Calculated properties

Within r²SCAN+rVV10, Zn2ReAs3O13 (space group P-3, #147) is found to have a theoretical electronic band gap of 2.80 eV. Within the study of a defect (r²SCAN, against HSE06's band edges), a H interstitial in LiGaZrSn2Ta2O13 (space group P21, #4) is found to have a defect formation energy for a midgap Fermi level, minimized over the allowed atomic chemical potentials of -0.22 eV. Within hybrid DFT (HSE06), Li2Mg5N4 (space group I-42m, #121) is found to have a theoretical electronic band gap of 3.17 eV. titanium phosphide (space group P63/mmc, #194) was studied in DFT (r2SCAN), where its enthalpy of formation equals -1.31 eV per atom. When it is measured, the formation enthalpy is -283 kJ/mol (hexagonal, 298 K). Within the study of adsorption in the RPA (on RPBE's orbitals and structures), the Ir2ZrAl (111) surface (space group P4/mmm, #123) (sites: 2) is found to have an E_top − E_other for CO (RPA, most favorable other site) of -0.28 eV. Al(SO4)F (space group P-1, #2) was studied in DFT (r2SCAN), where its mean atomic volume equals 10.8 Å3/atom. Cs8Li4Ga3AlAs8 (space group C2) was studied in HSE06+D3, where its mean atomic volume equals 26.8 Å3/atom. Within r²SCAN+rVV10, CsAl5Sb4Te2 (space group I-4m2) is found to have a mean atomic volume of 31.6 Å3/atom.